| Compound | Symmetry | System | Functional | Remark | Lattice relaxation energy in charge state +5, starting from the relaxed structure of charge state +4 [eV] | Electron–phonon coupling strength (Huang–Rhys factor) in charge state +5, from the geometry of charge state +4 | ħω_eff, charge state q = +5, along the +5/+4 configuration coordinate [meV] | Lattice relaxation energy in charge state +4, starting from the relaxed structure of charge state +5 [eV] | Electron–phonon coupling strength (Huang–Rhys factor) in charge state +4, from the geometry of charge state +5 | ħω_eff, charge state q = +4, along the +5/+4 configuration coordinate [meV] |
|---|---|---|---|---|---|---|---|---|---|---|
| monoclinic HfO$_2$ | P2$_1$/c | Te incorporated on the O sublattice (Te$_{\mathrm{O}}$), on the O site with 4 Hf neighbours at a mean 2.20 Å, net spin 1 μB at charge +5 and 0 μB at charge +4, in a metastable form at charge +4 | DD-r2SCAN | it has rearranged away from the named sites; one charge is never the lowest (negative U); an unsure charge correction; such values missed their lab check | 0.92 | 30 | 24 | 0.97 | 32 | 24 |